DFT results

When palladium replacing one molybdenum atom 4.6 Å below the tetragonal MoSi2(110) surface terminated by molybdenum and silicon is calculated with rev-vdW-DF2 (remark: this method missed its lab check on pure metals), the E_sub (Pd replacing Mo, solid Pd and Mo as references) is 1.99 eV. When a single As dopant replacing a host atom 4.4 Å under the Ru(10-11) surface is calculated with RPBE on rescaled rev-vdW-DF2 geometries (remark: the same calculation in rev-vdW-DF2 missed its lab check on pure metals), the ΔE for host + AsH3(g) → host with As in place of one Ru + 3/2 H2(g) + Ru(s) is 0.43 eV. When Nb in place of one Ti atom 2.8 Å below the Si/Ti-terminated C54-TiSi2(131) surface (axes a < b < c) is calculated with BEEF-vdW on rescaled rev-vdW-DF2 geometries (remark: the same calculation in rev-vdW-DF2 missed its lab check on pure metals), the E_sub (Nb replacing Ti, solid Nb and Ti as references) is -0.03 eV and the energy change on moving the impurity to this site from an equivalent site 4.6 Å below the surface is -0.01 eV.